DFT results

We ran RPBE ΔSCF on r2SCAN+rVV10 geometries on a surface Mo atom (bonded to 10 Mo, and to F of the adsorbate; level with the adsorbate-free surface's top heavy atom; one of 7 alike) beside the adsorbed product of the step WF4* → WF3* + F* (earlier: WF6 dissociates at its bond to F, then the fragment gives F to the face) on bare Mo(110) (coverage 0.89 per nm²) (remark: its lab check passed, but had no case like this; the product may have lower forms) and found that its core-level Mo 3d5/2 binding energy (from the Fermi level, calibrated to one measured line) is 227.79 eV and its core-level Mo 3d5/2 binding-energy shift (relative to the substrate's own line) is -0.10 eV.